* vertically stacked bilayer of HfSSe over HfSe2 (HfSSe ordered S-Hf-Se from below) in AbC BcA stacking, stacking listed bottom to top, anions in uppercase, layers strained to a common in-plane lattice constant: LDA (remark: not checked against measurements; rough, as the gap is nearly or fully closed) stacking energy relative to AbC AbC 39.02 meV per unit cell, vertical distance between the nearest atomic planes of adjacent layers 3.034 angstrom, electrostatic potential jump from the vacuum below to the vacuum above -103.1 mV, interlayer shear phonon frequency with the layers treated as rigid 7.2 cm⁻¹, interlayer breathing mode of rigid layers 27.3 cm⁻¹
* a bilayer of ZrSSe (Se-Zr-S from the bottom) on ZrS2 in AbC BcA stacking, sites lettered from the bottom, anions in capitals, strained to a common lattice: optB86b-vdW (remark: not checked against measurements; sensitive to the choice of valence shells) stacking energy relative to AbC AbC 30.49 meV per unit cell, vertical distance between the nearest atomic planes of adjacent layers 3.118 angstrom
* a bilayer of PtSSe (S-Pt-Se from the bottom) on SnS2 midway between AbC AbC and AbC BcA stacking, sites lettered from the bottom, anions in capitals, strained to a common lattice: rev-vdW-DF2 (remark: not checked against measurements; sensitive to the choice of valence shells) stacking energy relative to AbC AbC 30.38 meV per unit cell, vertical distance between the nearest atomic planes of adjacent layers 2.951 angstrom
* parallel bilayer of CdCl2 in AbC CaB stacking, registry given bottom first, anions in caps: r2SCAN+rVV10 (remark: not checked against measurements) stacking energy relative to AbC AbC 57.71 meV per unit cell, vertical distance between the nearest atomic planes of adjacent layers 3.643 angstrom
* bilayer of SnSSe (Se-Sn-S from the bottom) on SnSSe (S-Sn-Se from the bottom) in AbC CaB stacking, registry given bottom first, anions in caps: optB86b-vdW (remark: not checked against measurements; sensitive to the choice of valence shells) stacking energy relative to AbC AbC 87.07 meV per unit cell, vertical distance between the nearest atomic planes of adjacent layers 3.754 angstrom
* upper-layer-shifted SnSSe/SnS2 bilayer, 1/6 of the long diagonal from AbC CaB, with SnSSe on top ordered Se-Sn-S from the bottom, ABC notation read from the bottom, anion planes capitalized, common strained lattice, AbC AbC reached at 1/3: r2SCAN+rVV10 (remark: not checked against measurements) stacking energy relative to AbC AbC 47.82 meV per unit cell, vertical distance between the nearest atomic planes of adjacent layers 3.538 angstrom, electrostatic potential jump from the vacuum below to the vacuum above -294.0 mV
* bilayer of BiTeI (Te-Bi-I from the bottom) in AbC CaB stacking, registry given bottom first, anions in caps: LDA (remark: not checked against measurements) stacking energy relative to AbC AbC 98.06 meV per unit cell, vertical distance between the nearest atomic planes of adjacent layers 3.836 angstrom, electrostatic potential jump from the vacuum below to the vacuum above -566.7 mV
* parallel bilayer of GeI2 with its upper layer shifted 5/6 of the cell's long diagonal from AbC CaB stacking, stacking letters run upward from the bottom, anion sites capitalized, AbC AbC falls at 1/3: r2SCAN+rVV10 (remark: not checked against measurements) stacking energy relative to AbC AbC 46.86 meV per unit cell, vertical distance between the nearest atomic planes of adjacent layers 3.852 angstrom
* bilayer of HfSSe (S-Hf-Se from the bottom) midway between AbC AbC and AbC BcA stacking, registry given bottom first, anions in caps: r2SCAN+rVV10 (remark: not checked against measurements) stacking energy relative to AbC AbC 23.69 meV per unit cell, vertical distance between the nearest atomic planes of adjacent layers 3.237 angstrom, electrostatic potential jump from the vacuum below to the vacuum above -103.8 mV
* parallel bilayer of MgBr2 on ZrSe2 midway between AbC AbC and AbC BcA stacking, stacking listed bottom to top, anions in uppercase, layers strained to a common in-plane lattice constant: HSE06-D3(BJ) on r2SCAN+rVV10 geometries (remark: not checked against measurements; sensitive to the layer spacing, which this method didn't relax) stacking energy relative to AbC AbC 24.94 meV per unit cell
* a bilayer of HfSSe (S-Hf-Se from the bottom) on SnS2 midway between AbC AbC and AbC BcA stacking, sites lettered from the bottom, anions in capitals, strained to a common lattice: r2SCAN+rVV10 (remark: not checked against measurements) stacking energy relative to AbC AbC 19.91 meV per unit cell, vertical distance between the nearest atomic planes of adjacent layers 3.182 angstrom, electrostatic potential jump from the vacuum below to the vacuum above -23.1 mV
* a parallel bilayer of CdCl2 on ZrSe2 in AbC BcA stacking, sites lettered from the bottom, anions in capitals, strained to a common lattice: r2SCAN+rVV10 (remark: not checked against measurements) stacking energy relative to AbC AbC 7.79 meV per unit cell, vertical distance between the nearest atomic planes of adjacent layers 3.144 angstrom, electrostatic potential jump from the vacuum below to the vacuum above 24.3 mV, interlayer shear phonon frequency with the layers treated as rigid 13.4 cm⁻¹, interlayer breathing mode of rigid layers 30.8 cm⁻¹, electron transfer from the bottom layer to the top layer -0.71 ×10¹² cm⁻²
* heterobilayer of ZrSSe over PtSe2, stacked AbC CaB, with atomic planes S, Zr, Se from the bottom up in the upper layer, stacking listed bottom to top, anions in uppercase, layers strained to a common in-plane lattice constant: rev-vdW-DF2 (remark: not checked against measurements; sensitive to the choice of valence shells) stacking energy relative to AbC AbC 92.63 meV per unit cell, vertical distance between the nearest atomic planes of adjacent layers 3.559 angstrom